Simulation summary

Formula & System & Method & Remark & Binding energy E$_{b}$ of the phosphorus 2p3/2 level with respect to the vacuum level of the surface without adsorbates (calibrated to one measured line) [eV] \\
\hline
clean m-HfO$_{2}$(001) & P atom (bonded to 3 H, and to Hf of the surface) of intact adsorbed PH3, coverage 0.95 per nm² & PBEsol ΔSCF on r2SCAN+rVV10 geometries & its lab check passed, but had no case like this; the surface is metastable, as it has a lower form & 136.92 \\